DFT results

Task: estimate the HSE06 result for Mg on Hf's site next to a vacancy of O in monoclinic HfO2 [P21/c] (charge +1, spin 1/2, on the O site with 3 Hf at a mean 2.08 Å, about C1 symmetry, nucleus: Hf with 7 O at 2.04 to 2.28 Å, 2.28 Å from the atom with the most spin) (remark: this charge is never the stable one; the isotropic part lacks core polarization).
Answer: isotropic ¹⁷⁷Hf hyperfine coupling a -15.7 MHz and axial ¹⁷⁷Hf hyperfine coupling b (A∥ = a + 2b) -0.23 MHz